compound; symmetry; functional; density [g/cm3]; average nearest-neighbor distance [Å]; lattice parameter a [Å]; cell parameter along the c axis [Å]; ⟨dNN⟩ (Ru site, 9-fold coordination) [Å]
HfRu2NiGe2; P-4m2; DFT (PBEsol); 10.96; 2.497; 3.682; 6.532; 2.664